Simulation summary

Crystal, Symmetry, System, Functional, Volume per atom [A^3/atom]
NiPdFe, C2/m, -, PBEsol, 12
PtCuPTe2, Cmc21, -, PBEsol, 21
Ce2IrGe, P21/m, -, MACE-MPA-0 (machine-learned potential), 24
Pb2In4AgLiSr2, Amm2, -, PBEsol, 27
Ba4IrSe6, R-3c, -, r²SCAN, 30
V3TaB4, Pm, -, SevenNet-l3i5 (machine-learned potential), 10
Ti2Pb3O5F4, I4/mmm, -, r²SCAN, 13
Al3FeRu4, P4/mmm, -, PBEsol, 13
YLiBr4, P2/m, uniaxial strain ε = -1% along [010], HSE06+D3, 30
C2H4S2, Pna21, P = 4.5 GPa, r2SCAN+D4, 11
YLi3As2, P-3m1, -, PBEsol, 17
Hg2MgTe3, P-3m1, -, PBEsol+D3(BJ), 26